PBEsol on r2SCAN geometries run on amorphous Ta₄N₅ with one added Bi atom, optimized from starting points in the largest free-volume pockets, avg. over sites (remark: the same calculation in r2SCAN missed its lab check; a learned potential made the glass; an estimate, as the glass settled further at some sites; single hops understate the barrier to diffusion) finished: E_sol at the TS of the minimum-barrier hop (vs. bulk Bi) = 4.68 eV
PBEsol on r2SCAN geometries run on amorphous Ta₅₀Si₂₀N₃₀ with one added Y atom, optimized from starting points in the largest free-volume pockets, avg. over sites (remark: the same calculation in r2SCAN missed its lab check; a learned potential made the glass; other atoms move most in some hops; some hops don't start from their lowest state; an estimate, as the glass settled further at some sites; single hops understate the barrier to diffusion) finished: E_sol at the TS of the minimum-barrier hop (vs. bulk Y) = 1.65 eV
RPBE on r2SCAN geometries run on amorphous TiB₂ with one added Zn atom, optimized from starting points in the largest free-volume pockets, avg. over sites (remark: the same calculation in r2SCAN missed its lab check; a learned potential made the glass; the glass settled further at some sites; an estimate, as the glass settled further at some sites; single hops understate the barrier to diffusion) finished: E_sol at the TS of the minimum-barrier hop (vs. bulk Zn) = 2.26 eV
PBEsol on r2SCAN geometries run on an extra Pd atom in amorphous W2C, relaxed from the largest voids, mean over sites (remark: the same calculation in r2SCAN missed its lab check; a learned potential made the glass; the glass settled further at some sites; an estimate, as the glass settled further at some sites; single hops understate the barrier to diffusion) finished: E_sol at the TS of the minimum-barrier hop (vs. bulk Pd) = 2.68 eV